RPBE//r2SCAN+rVV10 run on alpha-cristobalite SiO2 (101) surface, single silanol coverage 4.9 /nm², reaction O-BCl2* + NH3 → O-BCl(NH2)* + HCl (co-reactant's ligand exchange; following O-H* + BCl3 → O-BCl2* + HCl; the grafted B is bonded to one O of the surface), cell cross-section 1.63 nm² parallel to the surface (remark: r2SCAN+rVV10 missed its lab check on barriers) finished: energy barrier measured from the adsorbed state = 0.81 eV, saddle-point energy relative to the separated reactants = -0.15 eV